Within HSE06, the V_O-F_O complex in monoclinic hafnium oxide (at O sites with 3 Hf neighbors (average 2.08 Å) and 3 Hf neighbors (average 2.08 Å), spin moment 0 μB in the +3 charge state and 1 μB in the +2 charge state) (remark: the pair isn't bound at some charges; such barriers missed their lab check, and real ones can be far lower) is found to have a classical electron capture barrier at charge +3 from the configuration coordinate diagram of 0.20 eV and a Marcus barrier for electron capture in charge state +3 of 0.16 eV.